Computed values

crystal & symmetry & system & functional & computed E_gap [eV] \\
\hline
Nb2Ta2S5Se3 & P3m1, No. 156 & external pressure of 3 GPa & HSE06+D3(BJ) & 0.00 \\